Simulation summary

According to DFT (r2SCAN), Sr on Hf's site next to Sr on Hf's site in HfZrO4 (Pc) (polar orthorhombic phase, Hf and Zr in alternate (001) planes, charge -2) (remark: such values missed their lab check) has an initial-state O 1s core-level binding-energy shift relative to the perfect crystal (single atom 4.2 Å from the defect center, lower value of the 2 inequivalent sites at that distance) of -0.68 eV and an initial-state chemical shift of the oxygen 1s binding energy, referenced to the perfect lattice, for the atom with the higher value of 2 distinct kinds lying 4.2 Å from the centre of the defect of -0.56 eV.

At the DFT (r2SCAN) level, the La–Nb complex (La_{Zr}–Nb_{Zr}) in monoclinic zirconia (P2₁/c) (charge state 0) (remark: such values missed their lab check) shows an initial-state O 1s BE shift vs. pristine bulk (one atom, 3.0 Å from defect center) of 0.18 eV, an initial-state O 1s BE shift vs. pristine bulk (one atom, 3.1 Å from defect center) of -0.13 eV, an initial-state O 1s BE shift vs. pristine bulk (one atom, 3.4 Å from defect center) of -0.27 eV, an initial-state O 1s BE shift vs. pristine bulk (one atom, 3.8 Å from defect center) of 0.19 eV, an initial-state O 1s BE shift vs. pristine bulk (one atom, 3.9 Å from defect center) of -0.18 eV and an initial-state O 1s BE shift vs. pristine bulk (one atom, 4.0 Å from defect center) of 0.34 eV.